Calculated properties

formula	case	method	remark	result
SiGe cluster model SiH<sub>2</sub>(OH)-GeH<sub>3</sub> at the intermediate stage of aqueous H<sub>3</sub>O⁺ acid hydrolysis of its Si-Ge bond	3 further explicit waters, etchant at 1 mol/L, direct path with no adduct; at this point: with the bond broken and a new group on the center	ωB97M-V/SMD//B3LYP-D4	-	IAO partial charge of the central Si 1.40 e; IAO partial charge of the leaving germanium atom -0.30 e
bare Cu(111)	C atom (bonded to 3 H and C; one of 4 alike) of intact adsorbed Hf(NEtMe)4, coverage 0.67 per nm²	RPBE ΔSCF on r2SCAN+rVV10 geometries	its lab check passed, but had no case like this; the hole is probably overscreened in this small cell; a charge-transfer final state, so the main line may lie higher	binding energy of the C 1s photoemission line (zero at the Fermi level, calibrated using one measured line) 285.65 eV
baddeleyite (ZrO<sub>2</sub>)	Nb substitutional on Zr complexed with a H interstitial defect, charge -1, spin 1/2, about C1 symmetry, nucleus: Zr with 7 O at 2.07 to 2.27 Å, 3.53 Å from the atom with the most spin	DD-PBE0 on HSE06 geometries	hardly checked against measurements for such a metal; the isotropic part lacks core polarization	b(⁹¹Zr) (axial hf coupling, A∥ = a + 2b) 0.23 MHz
AlH3(N(CH3)3) adsorbed on Al-terminated Al3Ti(110) precovered with 3.6 CH3CH(CH3)O per nm²	simulation cell of 1.4 nm² in the surface plane	rev-vdW-DF2	this method missed its lab check on clean surfaces; the layer rearranges into a higher form than its reference, and a lower one may exist	adsorption energy, with more negative values meaning stronger binding -0.79 eV; adsorption energy relative to that on the clean surface (positive = destabilized) 0.67 eV
tetragonal P4mm PbZr<sub>0.5</sub>Ti<sub>0.5</sub>O<sub>3</sub>(001) ferroelectric capacitor with Al(001) electrodes under short-circuit boundary conditions	16 cation planes thick, ending in (Zr,Ti)O2 below and PbO above, ordered alloy, fcc Al strained to fit the film, abrupt single-domain model	LDA on r2SCAN+rVV10 geometries	not checked against measurements; an electrode reconstructed	net energy change on reversing the polarization from down to up -0.96 J/m²
AlN	B substitutional on Al complexed with a Si substitutional on Al, charge -1, C1 symmetry, local vibrational mode: the highest of 4, mainly a stretch of N-Si	r2SCAN	-	fraction of the mode's kinetic energy on one N atom 1.69 Å from the defect Si atom 0.69; fraction of the mode's kinetic energy localized on the defect's Si atom 0.21; vibration angle of the defect's Si atom with respect to the c-axis 68 deg
Ruddlesden-Popper Sr4Hf3O10	(001) film at +2% biaxial strain, space group P21/c, the ideal Ruddlesden-Popper cell's axes a ≤ b	PBEsol	the same calculation in PBEsol on the r2SCAN+rVV10 structure missed its lab check; the Ruddlesden-Popper cell can't hold tilts that may lower it	electronic dielectric constant along a 4.27; optical dielectric constant along the b axis 4.27; clamped-ion dielectric constant in the c direction 4.23
amorphous In-Zn-O with In:Zn = 2:1	O atom (bonded to 4 In; 2.77 Å from the defect) at an O vacancy holding one H (charge -1; as H on metal; the missing O was bonded to 3 In and 1 Zn; nearest metals In at 1.9 Å, In at 2.1 Å, In at 2.6 Å, Zn at 2.7 Å and In at 2.9 Å)	LAK on r2SCAN geometries	such values missed their lab check; a learned potential made the glass; it may ionize in a larger cell; metals trap two of the electrons, and in HSE06 such forms are almost never as stable as charge +1	oxygen-17 quadrupolar coupling C_Q -1.81 MHz
reaction Si2H6* → 2 SiH3* on Si-terminated CoSi2(111) precovered with 0.7 iPr-dad per nm²	1.49 nm² cell, iPr-dad: 1,4-diisopropyl-1,4-diazabutadiene	harmonic transition-state theory on rev-vdW-DF2	this method missed its lab check on clean surfaces' barriers	log₁₀ of the forward rate constant k<sub>f</sub> (s⁻¹) at 200 °C 3.4; log₁₀ of the forward rate constant k<sub>f</sub> (s⁻¹) at 300 °C 4.8; log₁₀ of the forward rate constant k<sub>f</sub> (s⁻¹) at 400 °C 5.8; log10 of the reverse rate constant in s⁻¹ at 300 °C, per site at unit coverages -7.7; base-10 logarithm of the reaction probability per incident gas molecule at 300 °C, if not blocked by the layer -6.5
amorphous mixed oxide of indium, gallium and zinc in the atomic proportions 2:1:1	In atom (neighbours O at 2.11, 2.18, 2.22, 2.32 and 2.50 Å; H at 1.75 Å; nearest metal In at 3.17 Å; 1.75 Å from the defect) at interstitial H (charge -1; as H on metal; nearest metals In at 1.8 Å, In at 2.1 Å, In at 2.8 Å, Ga at 3.1 Å and In at 3.2 Å)	r2SCAN ΔSCF	not checked against measurements; a learned potential made the glass; usually not the lowest form at this charge; without the cell's charged background, about 0.2 eV higher per unit of positive charge	In 3d core-level shift (CLS) from the mean In binding energy in the pristine film -0.14 eV
monoclinic (P21/c) HfO<sub>2</sub> where La occupies 3.12% of the cation sites and H occupies 1.56% of the anion sites	fully relaxed, single Hf<sub>31</sub>LaO<sub>63</sub>H SQS	r2SCAN+rVV10	not checked against measurements	mean electronic dielectric constant 4.59
amorphous mixed oxide of indium, gallium and zinc in the atomic proportions 4:1:1	O atom (bonded to 1 In, 1 Ga and 1 Zn; 3.04 Å from the defect) at an O vacancy (charge +2; the missing O was bonded to 2 In and 1 Ga; nearest metals In at 2.3 Å, Ga at 2.6 Å, In at 2.8 Å, Zn at 3.0 Å and In at 3.8 Å)	r2SCAN	such values missed their lab check; a learned potential made the glass	oxygen-17 quadrupolar coupling C_Q 5.32 MHz; asymmetry η<sub>Q</sub> of the quadrupole coupling tensor 0.74
bare zinc-blende ZnS(110)	etch step HCl(g) → Cl (on 1 Zn) + H (on 1 S), with the surface's Zn-S parted (HCl splitting its H-Cl bond, starting over Zn and S), 1.22 nm² cell	r2SCAN+rVV10	-	scissile Cl–H bond length in the transition structure 1.67 Å; TS imaginary frequency (lower bound) 237 cm-1
isolated Ge adatom on the 4H SiC(0001) surface in which each top Si atom carries a single H	-	rev-vdW-DF2	the same calculation in r2SCAN+rVV10 missed its lab check on barriers; the adatom is metastable, as it's lower once it enters or rearranges the surface; it may sink or react before it hops; it has partly or wholly broken a bond of the surface; assumes that the spin changes freely along the path	minimum activation energy for surface diffusion by hopping 1.040 eV
substrate-free Hf<sub>0.5</sub>Zr<sub>0.5</sub>O<sub>2</sub> film 6 cation layers thick, cut parallel to the (101) plane of the tetragonal P42/nmc crystal	indexed on a 3.6 × 3.6 × 5.2 Å cell, Hf and Zr in alternate planes, with 2 H2O taken up on each face, doped with 2 Y for Hf and 1 O vacancy per 45 Å² cell, dopants in the second cation layer at the face with the higher vacuum level before doping	r2SCAN+rVV10	not checked against measurements	solution energy E<sub>sol</sub> with respect to C-type Y<sub>2</sub>O<sub>3</sub> and monoclinic HfO<sub>2</sub> -0.354 eV per Y
H/Si(100)-(2×1) at 1 ML coverage (one H on each dimerized Si)	band of the C-H stretch of CH bonded to two C and Hf (8 modes per cell) at the reacting site after the step Si-H* + Hf(MeCp)2Me(OMe) → Si-Hf(MeCp)2(OMe)* + CH4, lateral cell size 1.2 nm²	r2SCAN+rVV10	the product may have lower forms	average length of the stretching bonds 1.081 Å; longitudinal Cartesian force constant between the bonded atoms 33.4 eV/Å²